| formula | case | theory | remark | result |
|---|---|---|---|---|
| N out-diffusion at Al-terminated Al3Ta(110) | 3 N adatoms per cell (4.3 per nm²), the least tightly bound one going from its lowest-energy absorbed state 2.15–5 Å deep to the lowest-energy one up to 2.15 Å deep, the rest staying on the surface | r2SCAN+rVV10 on rescaled rev-vdW-DF2 geometries | not checked against measurements | overall barrier height excluding zero-point energy 0.80 eV |
| α-AlF3(01-12), six-coordinated site | ligand transfer F* + B(CH3)3 → CH3* + BF(CH3)2, which hands CH3 to a top Al atom (originally bonded to 6 F), A = 1.92 nm² per surface cell | HSE06-D3(BJ)//r2SCAN+rVV10 | r2SCAN+rVV10 missed its lab check on barriers; a higher saddle may lie on the way; a more strongly bound state lies off this path; the saddle may be that of another motion | overall barrier including desorption (largest rise from any state to a later one) 1.16 eV |
| N in-diffusion at Rh(211) (stepped surface) | θ_N = 9.9 nm⁻² (7 atoms/cell), least-bound adatom, IS: lowest on-surface minimum, FS: lowest subsurface minimum at depth ≤ 2.15 Å, rest of the adlayer still adsorbed | r2SCAN+rVV10 on rescaled rev-vdW-DF2 geometries | not checked against measurements; the slab may have a lower magnetic state; metastable, as a structure with two adatoms bonded lies lower; a whole plane shifted sideways, so it may depend on the slab's size | overall barrier height excluding zero-point energy 0.90 eV |
| N in-diffusion at Si-terminated IrSi(011) | b < a < c setting, least strongly bound atom of a 5.1 nm⁻² N adlayer (4/cell), the rest staying adsorbed, lowest-energy surface site → lowest-energy site ≤ 2.15 Å deep | BEEF-vdW on rescaled rev-vdW-DF2 geometries | not checked against measurements; the layer reconstructs the surface, and other reconstructions may be lower; metastable, as a structure with two adatoms bonded lies lower; a whole plane shifted sideways, so it may depend on the slab's size; the saddle leads to a state with another adatom moved | overall barrier height excluding zero-point energy 2.56 eV |
| hydroxylated wurtzite ZnO (10-10) with terminal OH, bridging OH and H2O densities of 3.0, 3.0 and 3.0 nm⁻² respectively | reaction O-H* + SiH2(NEt2)2 → O-SiH2(NEt2)* + HNEt2 (first ligand exchange), lateral cell area of 1.34 nm² | HSE06-D3(BJ)//r2SCAN+rVV10 | r2SCAN+rVV10 missed its lab check on barriers; a higher saddle may lie on the way; a lower path may exist; the path ends above the lowest product, and the step's own rise may be far lower | overall energy barrier including desorption (largest rise from any state to a later one) 1.03 eV |
| β-Si3N4(0001) with 6.0 NH2 and 6.0 NH per nm² | reaction N-H* + TiCp(NMe2)3 → N-Ti(C5H5)(NMe2)2* + HNMe2 (first ligand exchange), 1.50 nm² cell | RPBE//r2SCAN+rVV10 | r2SCAN+rVV10 missed its lab check on barriers; includes a rearrangement after desorption | overall energy barrier including desorption (largest rise from any state to a subsequent one) 2.99 eV |
| inward diffusion of H at the ferromagnetic Ni(111) surface | the most weakly bound atom of an adsorbed layer of 14.7 H atoms/nm² (7 per cell), with the others left on the surface, from its most stable site up to 2.15 Å deep to that 2.15 to 4.3 Å deep | BEEF-vdW on rescaled rev-vdW-DF2 geometries | not checked against measurements | overall barrier height excluding zero-point energy 0.51 eV |
| (010) surface of fluorinated β-Ga2O3, 11.6 F atoms/nm² | ligand transfer F* + Al(C2H5)3 → C2H5* + AlF(C2H5)2, which hands C2H5 to a top Ga atom (originally bonded to 3 F and 2 O), A = 1.37 nm² per surface cell | RPBE//r2SCAN+rVV10 | r2SCAN+rVV10 missed its lab check on barriers; a more strongly bound state lies off this path; the saddle may be that of another motion; the surface is metastable, as it has a lower form | overall barrier including desorption (largest rise from any state to a later one) 0.15 eV |
| LaF3 surface with (0001) orientation | ligand transfer F* + B(OCH3)3 → OCH3* + BF(OCH3)2, which hands OCH3 to a top La atom (originally bonded to 9 F), A = 1.33 nm² per surface cell | RPBE//r2SCAN+rVV10 | r2SCAN+rVV10 missed its lab check on barriers; a higher saddle may lie on the way; a lower path may exist; other bonds change too; the saddle covers only a later part of the step | overall barrier including desorption (largest rise from any state to a later one) 1.39 eV |
| fluorinated (-111) facet of m-HfO2 carrying 18.3 F per square nanometre | ligand transfer F* + SiHCl(CH3)2 → H* + SiFCl(CH3)2, which hands H to a top Hf atom (originally bonded to 5 F and 3 O), A = 1.31 nm² per surface cell | HSE06-D3(BJ)//r2SCAN+rVV10 | r2SCAN+rVV10 missed its lab check on barriers; the product has a lower form; the starting site has a lower form; the surface is metastable, as it has a lower form | overall barrier including desorption (largest rise from any state to a later one) 1.48 eV |
| hydroxylated alpha-Al2O3 (0001) surface with 15.3 bridging OH groups per square nanometre | reaction O-H* + TiCl4 → O-TiCl3* + HCl (first ligand exchange), lateral cell area of 1.37 nm² | RPBE//r2SCAN+rVV10 | r2SCAN+rVV10 missed its lab check on barriers; the path ends above the lowest product, and the step's own rise may be far lower | overall energy barrier including desorption (largest rise from any state to a later one) 0.59 eV |
| Cl in-diffusion at Si-terminated NbSi2(10-12) | Cl at 1.0 at./nm², from its strongest binding site on the surface to its strongest within 2.15 Å below it | r2SCAN+rVV10 on rescaled rev-vdW-DF2 geometries | not checked against measurements; a host atom moved far off its site; a lower route may have been missed | overall barrier height excluding zero-point energy 7.16 eV |
| clean (110) facet of GaSb | etch step *SbH2 + *SbH → *Sb + SbH3(g) (SbH3 forming from SbH2 and a neighbouring SbH; once the site has reacted with 3 HBr), 1.58 nm² slab model | RPBE//r2SCAN+rVV10 | not checked against measurements; a better way to the gas may need less; a higher saddle may lie on the way; includes a rearrangement after desorption; other bonds change too; the initial surface may have a lower form; the path doesn't form the gaseous product | overall energy barrier (largest increase from any state to a subsequent one, including desorption) 1.28 eV |
| O out-diffusion at Si-terminated PtSi(011) | axis order b < a < c, 1.3 nm⁻² of O, most stable site (depth ≤ 2.37 Å) to most stable surface site | RPBE on rescaled rev-vdW-DF2 geometries | not checked against measurements; metastable, as a structure with a displaced host atom lies lower; the saddle leads to a state with a displaced host atom | overall barrier height excluding zero-point energy 0.99 eV |
| N diffusion toward the bulk at the Ru(10-11) surface | θ_N = 10.6 nm⁻² (7 atoms/cell), least-bound atom, IS: lowest subsurface minimum at depth ≤ 2.15 Å, FS: lowest minimum at depth 2.15–4.3 Å, rest of the adlayer still adsorbed | rev-vdW-DF2 | not checked against measurements | overall barrier height excluding zero-point energy 1.38 eV; change in the energy barrier on including zero-point energy -0.03 eV; preexponential factor A at 300 °C 8.9e+12 s⁻¹ |
| hydroxylated (001) surface of anatase TiO2 with 4.7 terminal OH per nm² | etch step *Ti + *OH + HCl(g) → *Ti-Cl + H2O(g) (HCl turning OH into H2O), A = 1.28 nm² per surface cell | HSE06-D3(BJ)//r2SCAN+rVV10 | not checked against measurements; a better way to the gas may need less | overall barrier including desorption (largest rise from any state to a later one) 1.89 eV |
| HfF4 surface with (-111) orientation | ligand transfer F* + HCl → Cl* + HF, which hands Cl to a top Hf atom (originally bonded to 6 F), A = 1.78 nm² per surface cell | RPBE//r2SCAN+rVV10 | r2SCAN+rVV10 missed its lab check on barriers; a more strongly bound state lies off this path; the barrier may be largely the molecule's release from another site | overall barrier including desorption (largest rise from any state to a later one) 0.47 eV |
| inward diffusion of N at the Mo(100) surface | the most weakly bound atom of an adsorbed layer of 10.1 N atoms/nm² (8 per cell), with the others left on the surface, from its most stable site up to 2.15 Å deep to that 2.15 to 4.3 Å deep | RPBE on rescaled rev-vdW-DF2 geometries | not checked against measurements | overall barrier height excluding zero-point energy 1.70 eV |
| Si0.5Ge0.5(100)-(2×1), with one H on each dimer atom | etch step (*Ge)2(*SiH)Ge• + ClF3(g) → (*Ge)2(*SiH)GeF + ClF2(g) (the dangling bond taking F from ClF3), 1.22 nm² cell | HSE06-D3(BJ)//r2SCAN+rVV10 with a ωB97M-V cluster correction | r2SCAN+rVV10 missed its lab check on barriers; a structure isn't fully relaxed; no saddle was found; one random arrangement of the alloy; other bonds change too; semilocal DFT tends to lower or remove radicals' barriers | overall energy barrier (largest increase from any state to a subsequent one, including desorption) 2.80 eV |
| N diffusion into the Si/Ti-terminated TiSi(210) surface | axes b < c < a, 1.0 N atoms/nm², from its most stable site on the surface to that up to 2.15 Å deep | BEEF-vdW on rescaled rev-vdW-DF2 geometries | not checked against measurements; a lower route may have been missed | overall barrier height excluding zero-point energy 1.40 eV |
| α-cristobalite SiO2(101) with 4.9 single silanols per nm² | reaction O-SiH3* + OH → O-SiH2* + H2O (hydrogen abstraction by a radical; following O-H* + SiH3(NiPr2) → O-SiH3* + HNiPr2; the grafted Si is bonded to one O of the surface), 1.63 nm² cell | HSE06-D3(BJ)//r2SCAN+rVV10 with a CCSD(T) cluster correction | not checked against measurements; no saddle was found | overall energy barrier including desorption (largest rise from any state to a subsequent one) 0.58 eV |
| rutile GeO2(110) covered by 5.6 terminal F and 5.6 bridging F atoms per nm² | etch step *GeF2 + *O + HF(g) + HF(g) → *GeF2-F + *O-H + HF(g) (HF splitting its H-F bond over GeF2 and O, with a second HF as the proton's relay), initial Ge coordination: O at 1.84, O at 1.84, O at 1.86, O at 1.86, F at 1.92, F at 1.92 Å, lateral cell area 1.07 nm² | HSE06-D3(BJ)//r2SCAN+rVV10 | not checked against measurements; other bonds change too; sensitive to the slab's thickness | overall energy barrier (largest increase from any state to a subsequent one, including desorption) 1.96 eV |
| outward migration of chlorine at Cu(100) | 1.7 Cl atoms/nm² coverage, out of the favoured site 2.15 to 4.3 Å below the surface into the favoured surface site | rev-vdW-DF2 | not checked against measurements; metastable, as a structure with a displaced host atom lies over 1 eV lower; a lower route may have been missed; the saddle leads to a state with a displaced host atom | overall barrier height excluding zero-point energy 0.09 eV; change in the energy barrier on including zero-point energy -0.01 eV; preexponential factor A at 300 °C 5.1e+12 s⁻¹ |
| inward diffusion of P at the W(110) surface | 1.8 P atoms/nm², from its most stable site on the surface to that 2.15 to 4.3 Å deep | r2SCAN+rVV10 on rescaled rev-vdW-DF2 geometries | not checked against measurements; the saddle leads to a state with a displaced host atom | overall barrier height excluding zero-point energy 8.98 eV |